crystal & system & theory & remark & result \\
\hline
amorphous In-Zn oxide (In:Zn = 2:1) & In atom (with a share of the trapped electrons; neighbours O at 2.20, 2.21, 2.27, 2.30 and 2.32 Å; nearest metal Zn at 2.91 Å; 2.67 Å from the defect) at interstitial H (charge -1; as a hydroxyl; nearest metals Zn at 2.3 Å, Zn at 2.5 Å, In at 2.7 Å, In at 2.9 Å and In at 2.9 Å) & LAK on r2SCAN geometries & such values missed their lab check, which had only other elements; a learned potential made the glass; it may ionize in a larger cell; metals trap two of the electrons, and in HSE06 such forms are almost never as stable as charge +1; includes a lasting rearrangement of the glass & quadrupole coupling constant C_Q of ¹¹⁵In 151 MHz; electric-field-gradient (EFG) asymmetry η 0.56 \\
a-InGaZnO$_{4}$ (low density, 5.24 g/cc) & In atom (bonded to 6 O; 3.02 Å from the defect) at an O vacancy holding two H (charge +2; as one H on metal and a hydroxyl; the missing O was bonded to 2 Ga and 1 Zn; nearest metals Ga at 1.9 Å, Ga at 1.9 Å, Zn at 2.6 Å, In at 3.6 Å and Ga at 3.8 Å) & HSE06 on r2SCAN geometries & such values missed their lab check, which had only other elements; a learned potential made the glass & quadrupole coupling constant C_Q of ¹¹⁵In -299 MHz \\
amorphous In-Ga-Zn oxide (In:Ga:Zn = 2:2:1) & In atom (bonded to 5 O at 2.06 to 2.40 Å), defect-free, quenched sample 3 & r2SCAN meta-GGA & such values missed their lab check, which had only other elements; a learned potential made the glass & quadrupole coupling constant C_Q of ¹¹⁵In -298 MHz; electric-field-gradient (EFG) asymmetry η 0.44 \\
amorphous InGaZnO_x (In/Ga/Zn molar ratio 2/1/1) & In atom (bonded to 5 O; to 4 O without the defect; 3.37 Å from the defect) at an O vacancy (charge +2; the missing O was bonded to 3 In and 1 Zn; nearest metals In at 2.4 Å, Zn at 2.5 Å, In at 2.6 Å, In at 2.6 Å and In at 3.4 Å) & r2SCAN meta-GGA & such values missed their lab check, which had only other elements; a learned potential made the glass; the sign means little, as η is near 1 & quadrupole coupling constant C_Q of ¹¹⁵In -311 MHz; electric-field-gradient (EFG) asymmetry η 0.90 \\